First-principles data

DFT-HSE06 predicts that the (110) surface of SrGe2F6 (C2/m) (ending in F over Sr, from the bulk band edges) has an IP of 6.19 eV.